TlCaUCl₆ (space group P3̄1c, #163) | r²SCAN+U | computed band gap Eg 2.4 eV
C10H16Cl6 (space group C2/c) | HSE06 | computed band gap Eg 6.9 eV
MnPd₄Au₇ (space group P1̄, #2) | HSE06 | computed band gap Eg 0.0 eV
C15H8OCl4 (space group P1) | r²SCAN+rVV10 | computed band gap Eg 2.3 eV